Task: estimate the PET-OMAD-S (machine-learned potential) result for tetragonal TaTiC<sub>2</sub> (tantalum titanium carbide) (P4/mmm).
Answer: bulk modulus 271 GPa

Task: estimate the PBEsol result for hexagonal HfTiN<sub>2</sub> (hafnium titanium nitride) (P-6m2).
Answer: bulk modulus 279 GPa

Q: What does PET-OMat-S (machine-learned potential) give for tetragonal Ti<sub>2</sub>WRu<sub>3</sub> intermetallic (P4/mmm)?
A: The bulk modulus is 236 GPa.

Q: What does PBEsol give for AlBN2 (P3m1) (+1.2% biaxial strain in the (10-10) plane)?
A: The bulk modulus is 235 GPa.

As measured, SrMoO4 (I41/a) has a bulk modulus of 73 GPa.
Q: What does PET-OMAD-S (machine-learned potential) give for scheelite-type SrMoO4 (I41/a)?
A: The bulk modulus is 69 GPa.

Q: What does LDA give for B2 HgCa?
A: The bulk modulus is 50 GPa.

Experiment gives CsF (Fm-3m) a bulk modulus of 23.5 GPa (NaCl structure, 298 K, adiabatic).
Task: estimate the revTPSS result for NaCl-type cesium fluoride.
Answer: bulk modulus 18 GPa

Experiment gives unstrained BaTe (Fm-3m) a bulk modulus of 35.8 GPa.
Task: estimate the PBEsol result for rocksalt barium telluride (Fm-3m) (-1% biaxial strain in the (110) plane).
Answer: bulk modulus 34 GPa